DFT results

Crystal, Space group, Method, Result
Rb4CePa3O12, Im-3m, r2SCAN, cerium 5d density of states at the Fermi energy per eV per cerium atom 0.046; cerium 4f density of states at the Fermi energy per eV per cerium atom 0.38; protactinium 6d density of states at the Fermi energy per eV per protactinium atom 0.026; protactinium 5f density of states at the Fermi energy per eV per protactinium atom 0.21; oxygen 2p density of states at the Fermi energy per eV per oxygen atom 0.49
BaAuInGe2, I4mm, r2SCAN, barium 5d density of states at the Fermi energy per eV per barium atom 0.26; gold 5d density of states at the Fermi energy per eV per gold atom 0.10; indium 5s density of states at the Fermi energy per eV per indium atom 0.037; indium 5p density of states at the Fermi energy per eV per indium atom 0.24; germanium 4s density of states at the Fermi energy per eV per germanium atom 0.050; germanium 4p density of states at the Fermi energy per eV per germanium atom 0.38
CrTa2Te6, C2/m, r2SCAN+rVV10, NN Cr–Te separation 2.71 Å; NN Ta–Te separation 2.71 Å
Mg2Pd8Zn, P4/mmm, r2SCAN, mean Mg Bader volume 5.4 Å³; mean Pd Bader volume 18.6 Å³; mean Zn Bader volume 11.1 Å³
Rb6VCl8, Fm-3m, r2SCAN+U+rVV10, rubidium electric field gradient (Vzz) 4.50 ×10²¹ V/m²; Rb-site field-gradient asymmetry parameter 0.60; magnitude of e²qQ/h at the Rb site 14.5 MHz; highest NQR transition frequency for Rb 7.69 MHz; vanadium electric field gradient (Vzz) 0.00 ×10²¹ V/m²
Ti2FeNiIr2In2, P-4m2, r2SCAN, NN Ti–Fe separation 2.68 Å; NN Ti–Ir separation 2.68 Å; NN Ir–In separation 2.69 Å; NN Ni–In separation 2.69 Å
LaNiPtAl2, P4/nmm, r2SCAN, lanthanum 5d density of states at the Fermi energy per eV per lanthanum atom 0.97; lanthanum 4f density of states at the Fermi energy per eV per lanthanum atom 0.086; nickel 3d density of states at the Fermi energy per eV per nickel atom 0.58; platinum 5d density of states at the Fermi energy per eV per platinum atom 0.23; aluminum 3p density of states at the Fermi energy per eV per aluminum atom 0.67
Zr2RuPtSb2, I-42d, r2SCAN, modulus of rigidity (G) 68.3 GPa; Young modulus 178 GPa; Poisson ratio 0.30; density 9.41 g/cm³; inverse volume compressibility 149 GPa; universal anisotropy index A^U 0.01